First-principles data

DFT-r2SCAN run on C2Cl2O4Pb2 (C2/m) finished: band center of the strongest IR absorption = 1649 1/cm, band strength A of the most intense IR absorption = 4004 km/mol, infrared intensity sum = 6206 km/mol, highest polar LO phonon frequency = 1731 1/cm
HSE06 with spin–orbit coupling run on Sr6GeO8 (Fm-3m), holes finished: Seebeck coefficient at 900 K and a carrier concentration of 1e+18 cm⁻³ = 808 μV/K, Seebeck coefficient at 900 K and a carrier concentration of 1e+19 cm⁻³ = 610 μV/K, Seebeck coefficient at 900 K and a carrier concentration of 1e+20 cm⁻³ = 412 μV/K, Seebeck coefficient at 900 K and a carrier concentration of 1e+21 cm⁻³ = 214 μV/K
DFT-r2SCAN run on N11Pr3Si6 (P4bm) finished: static k value = 12.9
r2SCAN+U and HSE06 run on O3VZn (P-1) finished: static k value = 20.7
r2SCAN+rVV10 and r2SCAN run on BaGeSe4Zn (Ama2) finished: elastic stiffness C11 = 49.9 GPa, elastic stiffness C12 = 19.7 GPa, elastic stiffness C13 = 17.5 GPa, elastic stiffness C22 = 50.9 GPa, elastic stiffness C23 = 19.1 GPa, elastic stiffness C33 = 75.9 GPa
DFT-r2SCAN run on YbRu2Si2 (I4/mmm) finished: formation energy from the elements = -0.86 eV per atom
HSE06 with spin–orbit coupling run on cubic barium calcium tungstate, hole-type charge carriers finished: max. power factor/τ (T = 300 K) = 34 ×10¹⁰ W/(m K² s), max. power factor/τ (T = 600 K) = 57 ×10¹⁰ W/(m K² s), max. power factor/τ (T = 900 K) = 65 ×10¹⁰ W/(m K² s)
r2SCAN+U run on MgFeCrO4 (P4122), at 300 K finished: phonon frequency at 50% of cumulative κ_lat (grain size 100 nm) = 104 1/cm, phonon frequency at 90% of cumulative κ_lat (grain size 100 nm) = 220 1/cm
r2SCAN+U and HSE06 run on Y2Cr2O7 (I41/a) finished: static k value = 43.3
r2SCAN+U run on TmCoO3 (Pnma), at 600 K finished: lattice thermal conductivity κL of an individual 100 nm crystallite along the a axis = 4.0 W/(m·K), single-grain lattice thermal conductivity κl (b axis, 100 nm grain) = 3.8 W/(m·K), κL along c in a single 100 nm grain = 3.4 W/(m·K)
r2SCAN+rVV10 and r2SCAN run on AlBa2ScSe5 (Cmc21) finished: electron Fröhlich coupling constant = 1.86, electron polaron stabilization energy = 45 meV, electron polaron effective mass = 0.81 m₀, dimensionless Fröhlich hole–phonon coupling constant = 2.36, binding energy of the hole polaron = 58 meV, hole-polaron mass m_pol = 1.8 m₀
r2SCAN with spin–orbit coupling run on Ag2F2O5P2 (C2/c), conduction electrons finished: Seebeck coefficient at 600 K and a carrier concentration of 1e+18 cm⁻³ = -494 μV/K, Seebeck coefficient at 600 K and a carrier concentration of 1e+19 cm⁻³ = -298 μV/K, Seebeck coefficient at 600 K and a carrier concentration of 1e+20 cm⁻³ = -124 μV/K
HSE06 with spin–orbit coupling run on AuBaLaSeTe2 (Cmcm) finished: intrinsic carrier conc. (T = 600 K) = 8.6e+13 per cm³, intrinsic carrier conc. (T = 900 K) = 1.4e+16 per cm³
r2SCAN+rVV10 run on Br2CsLi (P4/nmm) finished: rms displacement of Cs along c at 298 K = 0.160 angstrom, square root of the mean-square displacement (MSD) of Cs along an axis normal to c at 298 K = 0.177 angstrom, rms displacement of Li along c at 298 K = 0.159 angstrom, square root of the mean-square displacement (MSD) of Li along an axis normal to c at 298 K = 0.194 angstrom, rms displacement of Br along c at 298 K = 0.168 angstrom, square root of the mean-square displacement (MSD) of Br along an axis normal to c at 298 K = 0.171 angstrom
DFT-r2SCAN run on IrO6ScSr3 (R-3c) finished: average second-order on-site IFC of Sr atoms = 124 N/m, average second-order on-site IFC of Sc atoms = 265 N/m, average second-order on-site IFC of Ir atoms = 579 N/m, average second-order on-site IFC of O atoms = 171 N/m
DFT-r2SCAN run on KPuO2(CO3) (P63/mmc) finished: formation energy from the elements = -2.46 eV per atom